First-principles data

Formula & Space group & System & Theory & Theoretical band gap [eV] & lab value \\
\hline
ZnY2GeN4 & I-42m & - & DFT-LDA & 0.67 & - \\
Nb-Pt-Al compound Nb2PtAl3 & R-3m & - & HSEsol+SOC & 0.00 & - \\
Ca-Au-Sn compound CaAu2Sn7 & I4/mmm & - & r2SCAN+rVV10 & 0.00 & - \\
TiSn3SSe7 & P3m1 & - & HSE06+D3(BJ) & 0.65 & - \\
Ba-La-Y compound BaLa4Y4 & I4/mmm & on the lattice of BaEu4Y4 & HSE & 0.00 & - \\
CaCoNiGe2 & P42/mmc & - & HSE12 & 0.00 & - \\
Fe-In-Sn compound Fe3InSn2 & P6/mmm & at 12 GPa & r²SCAN & 0.00 & - \\
magnesium copper aluminum selenide (Mg2CuAlSe4) & I-42m & - & HSE & 2.75 & - \\
NaSb & P21/c & - & HSE06@PBE & 0.82 & band gap 0.82 eV \\
NiCo3Ge3Si & R3 & -0.8% biaxial strain in the (10-10) plane & HSE12s & 0.00 & - \\
strontium tin titanium oxide (SrSnTi2O6) & R3 & at 4 GPa & GGA-PBEsol & 1.79 & - \\
Ca2Pd2Zn & Immm & - & GGA-PBEsol & 0.00 & - \\